Calculated properties

| Compound | Space group | System | lab value | Theory | Result |
|---|---|---|---|---|---|
| ordered Sc₀.₂₅Ga₀.₂₅Al₀.₅N | P-42m, tetragonal | - | - | DFT (PBEsol) | static ε_r 10 |
| ZrSn₃S₇Se | - | ultrathin sheet | - | DFT (PBE) | ionization energy 6.5 eV |
| AgSb2GaSe5 | P3m1 | - | - | PBE+D3(BJ) | formation energy from the elements -0.3 eV per atom |
| ordered Al₀.₅Ga₀.₅N | P3m1, trigonal | - | - | PBE0 | theoretical energy band gap 4.7 eV |
| anatase TiO₂ | I4₁/amd, tetragonal | strained +4.5% in shear between [100] and [001] | unstrained TiO2 (anatase, I41/amd): band gap = 3.2 eV | DFT (PBE) | theoretical energy band gap 2.1 eV |
| wurtzite InP | - | -0.8% [1-100] uniaxial strain | - | DFT (PBE) | min. optical phonon freq. at Γ (imag. as negative) 46.72 cm-1 |
| GdCuInO₄ | I4mm, tetragonal | - | - | DFT (PBEsol) | highest spin moment of any atom 6.772 μB |
| Fe₂BiSb₂O₇ | P2₁, monoclinic | - | - | PBE+U | lattice parameter a 5.938 Å; cell length b 5.864 Å; c-axis lattice parameter 9.908 Å; conventional unit cell angle β 104.4 deg |